First-principles data

| Formula | Symmetry | System | Theory | Result |
|---|---|---|---|---|
| VNb | Cmmm | on the lattice of TaNb | DFT-r2SCAN | density of states within about 0.2 eV of the Fermi energy 1.975 states/eV per atom; mean magnitude of the group velocity on the Fermi surface 3.511 10⁵ m/s |
| WMoCoAl | F-43m | - | DFT (LDA) | density of states within about 0.2 eV of the Fermi energy 0.371 states/eV per atom; mean magnitude of the group velocity on the Fermi surface 2.553 10⁵ m/s |
| CoNi3Cu2Sn2 | Fmmm | - | HISS | density of states within about 0.2 eV of the Fermi energy 0.215 states/eV per atom |
| Sr2ZrAlO6 | Fm-3m | on the lattice of Sr2TiAlO6 | DFT (LDA) | density of states within about 0.2 eV of the Fermi energy 0.422 states/eV per atom |